Calculated properties

zirconium tin telluride (ZrSnTe3) (Pnma) by r2SCAN+SOC → band gap E_g including spin-orbit coupling (r2SCAN) 0.21 eV
K2PdBr2Cl2 (Pmm2) by r2SCAN+SOC → band gap E_g including spin-orbit coupling (r2SCAN) 1.42 eV
C2H6O2N4 (P2_1/c) by r2SCAN+SOC → band gap E_g including spin-orbit coupling (r2SCAN) 3.10 eV
KCaSiO3(OH) (P21) by r2SCAN+SOC → band gap E_g including spin-orbit coupling (r2SCAN) 5.04 eV
Rb3SiF7 (P4/mbm) by r2SCAN+SOC → band gap E_g including spin-orbit coupling (r2SCAN) 6.81 eV
NaPO3 (P-1) by r2SCAN+SOC → band gap E_g including spin-orbit coupling (r2SCAN) 6.03 eV
Nb2O2(SO4)3 (Pna2_1) by r2SCAN+SOC → band gap E_g including spin-orbit coupling (r2SCAN) 3.53 eV
C10H14MgN4O8 (P-1) by r2SCAN+SOC → band gap E_g including spin-orbit coupling (r2SCAN) 3.50 eV